Computed values

| Compound | Case | Functional | Remark | Stable charge with the Fermi level at the VBM of orthorhombic HfO2 [e] | Stable charge with the Fermi level at the CBM of orthorhombic HfO2 [e] |
|---|---|---|---|---|---|
| O vacancy near the o-HfO₂(100)/a-SiO₂ interface | site with 1 Hf and 1 Si neighbors in amorphous SiO₂, 0.6 Å away from interface 1 | HISS | one site in one model; shallow levels aren't counted; the carrier is trapped on other atoms nearby | 2 | -2 |